{"formula": "SrRhTeO6(10-10) surface", "sg": "P312", "case": "top layer half a layer of SrO2, then Te, from the bulk band edges", "xc": "DFT (r2SCAN)", "ionization energy [eV]": 4.90}
{"formula": "defect chalcopyrite HgAl2S4(100) surface", "case": "top layer half a layer of S, then half a layer of S and HgAl2, from the bulk band edges", "xc": "DFT (r2SCAN)", "ionization energy [eV]": 7.49}
{"formula": "magnesium selenide (MgSe2)", "sg": "Pnnm", "case": "(001) surface, top layer MgSe2, then MgSe2, from the bulk band edges", "xc": "DFT (r2SCAN)", "ionization energy [eV]": 5.52}
{"formula": "Te2O5 (ditellurium pentoxide)", "sg": "P2_1", "case": "(100) surface, top layer O, then O, from the bulk band edges", "xc": "hybrid DFT (HSE06)", "ionization energy [eV]": 9.49}
{"formula": "cerium hafnium oxide (CeHf7O16)", "sg": "P-1", "case": "(100) surface, top layer O, then O and 2 O, from the bulk band edges", "xc": "hybrid DFT (HSE06)", "ionization energy [eV]": 6.59}
{"formula": "Ag2CdSiTe4(101) surface", "sg": "I-42m", "case": "top layer half a layer of Cd, then Te, from the bulk band edges", "xc": "r2SCAN+rVV10", "ionization energy [eV]": 5.14}
{"formula": "stannite-type CuZn2InSe4(110) surface", "case": "top layer CuInSe2, then Se, from the bulk band edges", "xc": "hybrid DFT (HSE06)", "ionization energy [eV]": 5.71}
{"formula": "Sr2MnZrO6", "sg": "Fm-3m", "case": "(311) surface, ending in O (out of SrO3) over Mn, SrO3 and Zr, from the bulk band edges", "xc": "hybrid DFT (HSE06)", "ionization energy [eV]": 6.82}
{"formula": "Hg2GeO4(100) surface", "sg": "Fddd", "case": "top layer 2 O, then Hg2Ge, from the bulk band edges", "xc": "hybrid DFT (HSE06)", "ionization energy [eV]": 7.72}
{"formula": "silver copper aluminum selenide (AgCuAl2Se4)", "sg": "I-42m", "case": "(102) surface, top layer Se, then AgCuAl2Se2, from the bulk band edges", "xc": "DFT (r2SCAN)", "ionization energy [eV]": 5.32}
{"formula": "YAgTeS(10-11) surface", "sg": "R-3m", "case": "top layer Te, then Ag, from the bulk band edges", "xc": "hybrid DFT (HSE06)", "ionization energy [eV]": 5.77}
{"formula": "tetragonal strontium magnesium molybdate(101) surface", "case": "top layer half a layer of Mg, then O, from the bulk band edges", "xc": "hybrid DFT (HSE06)", "ionization energy [eV]": 5.24}
{"formula": "KLiYF5 (KLYF)", "sg": "P2_1/c", "case": "(010) surface, top layer F, then K, F, F and F, from the bulk band edges", "xc": "DFT (r2SCAN)", "ionization energy [eV]": 8.31}
{"formula": "orthorhombic-I ZrO2", "sg": "Pbca", "case": "(121) surface, ending in O over 4 O, from the bulk band edges", "xc": "hybrid DFT (HSE06)", "ionization energy [eV]": 8.13}
{"formula": "ZnPt(CN)4 (zinc tetracyanoplatinate)", "sg": "P4_2/mcm", "case": "(100) surface, top layer half a layer of Zn, then 2 N, from the bulk band edges", "xc": "hybrid DFT (HSE06)", "ionization energy [eV]": 8.55}
{"formula": "Eu2GeB2O8", "sg": "Pbcn", "case": "(110) surface, ending in O (out of GeO2) over GeO (out of GeO2) and BO, from the bulk band edges", "xc": "DFT (r2SCAN)", "ionization energy [eV]": 7.34}
{"formula": "PrSiP3(100) surface", "sg": "Pna2_1", "case": "top layer 2 P, then Si, from the bulk band edges", "xc": "hybrid DFT (HSE06)", "remark": "4f levels left out", "ionization energy [eV]": 4.90}
{"formula": "Rb2CoCl4 (rubidium tetrachlorocobaltate)", "sg": "Pnma", "case": "(101) surface, top layer 2 Cl, then Rb, from the bulk band edges", "xc": "r2SCAN+U+rVV10", "ionization energy [eV]": 6.37}
{"formula": "lanthanum erbium sulfide (LaErS3)", "sg": "P2_1/m", "case": "(001) surface, top layer S, then Er, from the bulk band edges", "xc": "hybrid DFT (HSE06)", "remark": "4f levels left out", "ionization energy [eV]": 5.65}
{"formula": "Ge7Si25(02-3) surface", "sg": "P1", "case": "top layer Ge2Si14, then Ge5Si11, from the bulk band edges", "xc": "DFT (r2SCAN)", "ionization energy [eV]": 5.00}
{"formula": "Sr3ZnCoO6", "sg": "C2/c", "case": "(001) surface, ending in O over SrZn, from the bulk band edges", "xc": "r2SCAN+U", "ionization energy [eV]": 4.52}
{"formula": "copper magnesium indium selenide (CuMg2InSe4)", "sg": "Cm", "case": "(110) surface, top layer Cu, then Se, from the bulk band edges", "xc": "r2SCAN+rVV10", "ionization energy [eV]": 4.97}
{"formula": "CaFe2Sb2(PO4)6(10-14) surface", "sg": "R-3", "case": "top layer half a layer of O, then 2 O and FeSb, from the bulk band edges", "xc": "r2SCAN+U", "ionization energy [eV]": 8.06}
{"formula": "ScCrS3", "sg": "R-3", "case": "(0001) surface, ending in Cr over 3 S, from the bulk band edges", "xc": "DFT (r2SCAN)", "ionization energy [eV]": 7.35}
{"formula": "Cu2ZnSiSe3S", "sg": "Cm", "case": "(110) surface, ending in half a plane of Zn over Se, from the bulk band edges", "xc": "DFT (r2SCAN)", "ionization energy [eV]": 4.98}
{"formula": "calcium nickel oxide (Ca2Ni3O8)", "sg": "C2/m", "case": "(100) surface, top layer Ca, then 4 O, from the bulk band edges", "xc": "r2SCAN+U", "ionization energy [eV]": 3.07}
{"formula": "TiGeTe6(40-1) surface", "sg": "C2/m", "case": "top layer Te, then half a layer of Te, Te, half a layer of Te and Te, from the bulk band edges", "xc": "hybrid DFT (HSE06)", "ionization energy [eV]": 4.94}
{"formula": "AgMnPO4 (silver manganese phosphate)", "sg": "P-1", "case": "(001) surface, top layer O, then P, from the bulk band edges", "xc": "hybrid DFT (HSE06)", "ionization energy [eV]": 7.34}
{"formula": "beta-silicon triboride(110) surface", "case": "top layer B, then 2 B, from the bulk band edges", "xc": "hybrid DFT (HSE06)", "ionization energy [eV]": 5.21}
{"formula": "rubidium erbium copper sulfide (RbEr2Cu3S5)", "sg": "Cmcm", "case": "(001) surface, top layer half a layer of RbCuS, then S, from the bulk band edges", "xc": "DFT (r2SCAN)", "remark": "4f levels left out", "ionization energy [eV]": 3.90}
{"formula": "thortveitite-type indium germanate(111) surface", "sg": "C2/m", "case": "top layer O, then InO, from the bulk band edges", "xc": "DFT (r2SCAN)", "ionization energy [eV]": 7.76}
{"formula": "beryllium zinc tin arsenide (BeZnSn2As4)", "sg": "I-4", "case": "(101) surface, top layer half a layer of Zn, then As, from the bulk band edges", "xc": "DFT (r2SCAN)", "ionization energy [eV]": 4.87}